bare Ru(0001) slab, reaction [C6H5N]H* + Ru(dmpd)2 → [C6H5N]Ru(dmpd)* + Hdmpd (Ru(dmpd)2 = bis(2,4-dimethylpentadienyl)ruthenium) at a full inhibitor layer of aniline (bound by aniline → C6H6N* + ½ H2; 1.9 per nm²), 10 Pa gas pressure, 1.57 nm² cell; transition-state theory on rev-vdW-DF2//r2SCAN+rVV10 (remark: not checked against measurements; a spectator ligand has slipped on or left its metal; with estimated vibrations); log10[k(250 °C)/s⁻¹] for the adsorbed precursor state reacting -7.4
bare W(110), reaction [C5H14NSi]* + AlEt3 → Et* + [C5H14NSi]AlEt2* (AlEt3 = triethylaluminium) at a full inhibitor layer of (dimethylamino)trimethylsilane (bound by SiMe3(NMe2) → SiC5H14N* + ½ H2; 2.0 per nm²), 1.48 nm² cell, gas at 10 Pa; transition-state theory on rev-vdW-DF2//r2SCAN+rVV10 (remark: not checked against measurements; with estimated vibrations); log10[k(250 °C)/s⁻¹] for the adsorbed precursor state reacting -7.7
a-SiO2 with an OH site density of 4.1 sites/nm², reaction O-[C4H12NSi]* + HfCl4 → O-HfCl3* + [C4H12NSi]Cl at a full inhibitor layer of bis(dimethylamino)dimethylsilane (bound by SiMe2(NMe2)2 + H* → SiC4H12N* + C2H7N; 2.1 per nm²), 10 Pa gas pressure, 1.45 nm² cell; transition-state theory on optB88-vdW//r2SCAN+rVV10 (remark: not checked against measurements; from a constrained structure, not a true saddle; one patch of a glass that a learned potential made; the slab has a lower form; with estimated vibrations); log10[k(250 °C)/s⁻¹] for the adsorbed precursor state reacting 0.8
a-InGaZnO4 with an OH site density of 6.9 sites/nm², reaction O-H* + HfCl4 → O-HfCl3* + HCl at a full inhibitor layer of (dimethylamino)trimethylsilane (bound by SiMe3(NMe2) + H* → SiC3H9* + C2H7N; 3.4 per nm²), less one molecule per cell,, 10 Pa gas pressure, 1.16 nm² cell; transition-state theory on rev-vdW-DF2//r2SCAN+rVV10 (remark: not checked against measurements; from a constrained structure, not a true saddle; one patch of a glass that a learned potential made; the rate leaves out the wait in a deeper state, so may be far too fast; the slab has a lower form; the top may be a constrained point on the way into the layer; with estimated vibrations); log10[k(250 °C)/s⁻¹] for the adsorbed precursor state reacting 7.9